r²SCAN on r²SCAN+rVV10 geometries predicts that a C atom (bonded to 4 C) of intact adsorbed tBuCOOH on bare Co(0001) surface (at a coverage of 1.19/nm²) has a Bader charge of C (ground state) of 0.11 e.